First-principles data

hexagonal TiBaO3 (P63/mmc), uniaxial ε_[1-100] = +2%, ε⊥ = 0; PBE; mean distance to the closest neighbouring atom 2.163 angstrom; minimum distance from Ti to its nearest neighbors 1.978 angstrom; longest center-to-vertex distance in the Ti coordination polyhedron 2.034 angstrom
ordered Sc0.5Al0.5N (P3m1), fixed InAlN2 cell; PBE; mean distance to the closest neighbouring atom 1.998 angstrom; ⟨d⟩ from the Sc site to its 4 NNs 2.105 angstrom
Li7SbO6 (R3), +3.6% [1-100]/[11-20] shear strain; PBEsol; mean distance to the closest neighbouring atom 1.917 angstrom; minimum distance from O to its nearest neighbors 1.836 angstrom; longest center-to-vertex distance in the O coordination polyhedron 2.099 angstrom
tungsten molybdenum rhenium sulfide (W2MoReS8) (P-6m2), +4.5% [1-100]/[11-20] shear strain; r2SCAN+D3(BJ); mean distance to the closest neighbouring atom 2.384 angstrom; minimum distance from Mo to its nearest neighbors 2.385 angstrom; longest center-to-vertex distance in the Mo coordination polyhedron 2.422 angstrom
SnMoS2Se2 (P3m1), fixed ZrSnS2Se2 cell; rev-vdW-DF2; mean distance to the closest neighbouring atom 2.602 angstrom; ⟨d⟩ from the Mo site to its 6 NNs 2.567 angstrom
LuGa2AlO6 (R3), on the lattice of ScGa2AlO6; PBE; mean distance to the closest neighbouring atom 1.935 angstrom; ⟨d⟩ from the Lu site to its 6 NNs 2.204 angstrom
MgInAlO4 (R3m), +1.6% biaxial strain in the (0001) plane, other dimensions held; PBEsol; mean distance to the closest neighbouring atom 1.960 angstrom; minimum distance from Al to its nearest neighbors 1.862 angstrom; longest center-to-vertex distance in the Al coordination polyhedron 1.927 angstrom
WNi2Al intermetallic (Fm-3m), fixed TiNi2Al cell; PBEsol; mean distance to the closest neighbouring atom 2.524 angstrom; ⟨d⟩ from the W site to its 8 NNs 2.524 angstrom
Mo3P (I-42m), +1.6% uniaxial strain along [100], other dimensions held; PBEsol; mean distance to the closest neighbouring atom 2.464 angstrom; minimum distance from Mo to its nearest neighbors 2.434 angstrom; longest center-to-vertex distance in the Mo coordination polyhedron 3.218 angstrom
ordered Hg0.5Zn0.5Te (P3m1), fixed CdZnTe2 cell; PBEsol; mean distance to the closest neighbouring atom 2.696 angstrom; ⟨d⟩ from the Hg site to its 4 NNs 2.784 angstrom
barium lead titanium oxide (Ba2PbTiO6) (Pmm2), uniaxial ε_[100] = -3.6%, ε⊥ = 0; r2SCAN; mean distance to the closest neighbouring atom 2.127 angstrom; minimum distance from Pb to its nearest neighbors 2.004 angstrom; longest center-to-vertex distance in the Pb coordination polyhedron 2.194 angstrom
zirconium boride (ZrB2) (P6/mmm), fixed TaB2 cell; PBEsol; mean distance to the closest neighbouring atom 1.997 angstrom; ⟨d⟩ from the Zr site to its 12 NNs 2.425 angstrom